Calculated properties

compound & symmetry & theory & remark & total energy with respect to the Cc structure [meV atom⁻¹] \\
\hline
alpha-cristobalite SiO2 & P41212, No. 92 & WC & doubtful: it includes the strain energy of another functional's geometry & -0.70 \\